First-principles data

Al-site-doped AlSb (F-43m) with 5.4×10²⁰ C atoms per cm³ (3.12% of that sublattice), periodically arranged neutral impurities, cell dimensions from r2SCAN+rVV10 for the undoped crystal, no spin-orbit interaction
functional: DFT (r2SCAN)
remark: not checked against measurements
energy of the L valley above the CBM (undoped): 0.229 eV
doping shift ΔE_L − ΔE_c of the CB valley at L relative to the band edge: 0.016 eV
energy of the zone-centre electron valley measured from the conduction-band edge, without doping: 0.626 eV
change with doping in the energy of the zone-centre valley relative to the conduction band edge: -0.033 eV

SiGe (F-43m) with Cd on 3.12% of the Si sites (7.3×10²⁰ cm⁻³), ordered alloy, periodic array of neutral dopants, at the undoped r2SCAN lattice, no spin-orbit coupling
functional: DFT (r2SCAN)
remark: not checked against measurements; its carriers are neither clearly free nor bound
energy of the L valley above the CBM (undoped): 0.421 eV
doping shift ΔE_L − ΔE_c of the CB valley at L relative to the band edge: 0.017 eV